Simulation summary

## S solute at the CSL-matched Ir(111)‖Ti(0001) interface, substituting for Ir 1.6 Å from the interface plane, one solute atom per 1.02 nm², matched at 16:13 surface cells, rotated by 13.9°, Ti strained by 2.7% and 2.7%
r2SCAN results
remark: not checked against measurements; an idealized interface, with no sites tried inside the Ti; the interface's composition is only metastable; a lower structure may exist; a lower, rearranged form isn't counted
segregation energy from substitutional solution in bulk iridium (negative when the solute is bound): -1.56 eV

## reaction CNH* → NH* + C* on Sc/Si-terminated ScSi(010) (axes c < a < b)
r2SCAN+rVV10//rev-vdW-DF2 results
remark: not checked against measurements; the program warned about an electronic state
Δ_rE for separately adsorbed species: 0.39 eV

## gas-phase reaction BiMe2(OEt) → BiMe2 + OEt
ωB97M-V//PBE0-D3(BJ) results
remark: not checked against measurements
bond dissociation enthalpy, ΔH_298: 244.5 kJ mol⁻¹
reaction free energy at 298 K and 1 bar: 191 kJ mol⁻¹
reaction free energy at 500 K and 1 bar: 153 kJ mol⁻¹
reaction free energy at 700 K and 1 bar: 115 kJ mol⁻¹

## gas-phase oxidative addition Ir(MeCp) + H2O → IrH(MeCp)(OH)
PBE0-D3(BJ)//ωB97X-D3(BJ) results
remark: the same calculation in ωB97M-V missed its lab check on activation energies; strong spin-orbit coupling is left out
Δ‡H at 298 K (triplet PES, referenced to separated reactants): -39.6 kJ mol⁻¹